Compound & Space group & Case & Functional & Remark & Result \\
\hline
h-boron nitride & - & vacancy–H defect pair (V$_{\mathrm{B}}$–H$_{\mathrm{i}}$), at the measured lattice, charge 0, spin 1, about C2v symmetry & HSE & - & summed spin population Σρ(B) 0.04 electrons; summed spin population Σρ(H) 0.09 electrons; summed spin population Σρ(N) 1.87 electrons \\
diamond cubic elemental silicon & Fd$\bar{3}$m & B–Si defect pair (B$_{\mathrm{Si}}$–Si$_{\mathrm{i}}$), spin-1/2 center with charge 0, near-Cs symmetry & HSE & this charge is never the stable one & summed spin population Σρ(B) 0.36 electrons; summed spin population Σρ(Si) 0.64 electrons \\